Computed values

[DFT-PBE] CuIrTi₆ (space group Pm-3) (remark: doubtful: it includes the strain energy of another functional's geometry): E_form = -0.30 eV per atom
[DFT (LDA)] wurtzite ZnTe (space group P63mc): frequency of the lowest Γ-point optical mode (negative values denote imaginary frequencies) = 40.13 cm^-1
[GFN1-xTB (tight binding)] MoS₈SnW₂ (space group P3m1) (remark: doubtful: it relaxed to a cell whose proportions differ from the given one's by over 8%): isotropic shear modulus μ (Hill approximation) = 26.27 GPa, modulus of elasticity (Hill average) = 69.98 GPa, elastic tensor component C11 = 193.3 GPa, elastic tensor component C12 = 48.20 GPa, elastic tensor component C13 = 20.07 GPa
[PET-MAD-S 1.6 (machine-learned potential)] GeS₄SbY (space group I-4m2): frequency of the lowest Γ-point optical mode (negative values denote imaginary frequencies) = -196.8 cm^-1
[DFT-PBEsol] HfZrGe2Se8 (space group C222): distance from zirconium to the furthest atom in its first coordination sphere = 2.643 Å
[PET-OMat-S (machine-learned potential)] W2Mo2GeSi7 (space group P4mm), +2.4% biaxial strain in the (001) plane: strain energy = 20.90 meV/atom, average in-plane stress (tensile positive) = 9.766 GPa
[DFT-PBEsol] Fe₃MnNiPt₃ (space group P2/m): theoretical density = 13.81 g cm⁻³, ⟨dNN⟩ = 2.558 Å, a = 4.518 Å, unit-cell parameter b = 2.683 Å, cell length c = 8.774 Å, interaxial angle β in the conventional cell = 101.7 degrees
[DFT (LDA)] Ge₂SSe (space group Pmn2₁): harmonic mean of the directional hole effective masses = 0.261 m_e, isotropic shear modulus μ (Hill approximation) = 29.76 GPa, modulus of elasticity (Hill average) = 72.54 GPa, Voigt-Reuss-Hill Poisson ratio ν_VRH = 0.219
[DFT-PBEsol] CdAg (space group Pm-3m): elastic tensor component C44 = 57.98 GPa, Voigt-Reuss-Hill Poisson ratio ν_VRH = 0.399
[DFT-PBEsol] Fe₉Ni₂Pt (space group P4/mmm): a = 3.908 Å, cell length c = 9.083 Å, theoretical density = 9.759 g cm⁻³, ⟨dNN⟩ = 2.445 Å, d_min(Fe–first shell) = 2.409 Å, distance from iron to the furthest atom in its first coordination sphere = 3.083 Å
[DFT-r2SCAN] AgO₄Re (space group I4₁/a), +3.6% biaxial strain in the (100) plane: electron effective mass = 1.16 m_e
[r²SCAN+rVV10] cubic InP (space group F-43m), -1% uniaxial strain along [111]: calculated direct gap Eg,dir = 1.058 eV [measured: unstrained InP (F-43m): band gap 1.35 eV (300 K)]
[LAK] HfN₅Ti₄ (space group I4/m): E_form = -1.81 eV per atom
[DFT-PBE] Co₂Ir (space group Immm), +3% biaxial strain in the (010) plane: net spin moment = 0.00 Bohr magnetons per atom
[PET-OMAD-S (machine-learned potential)] Al₂AsSb (space group R3m): isotropic shear modulus μ (Hill approximation) = 31.26 GPa, modulus of elasticity (Hill average) = 79.21 GPa, elastic tensor component C11 = 102.3 GPa, elastic tensor component C12 = 33.62 GPa, elastic tensor component C13 = 31.58 GPa, elastic tensor component C33 = 112.2 GPa
[DFT-PBE] NbZrCN (space group P4/mmm): E_form = -1.17 eV per atom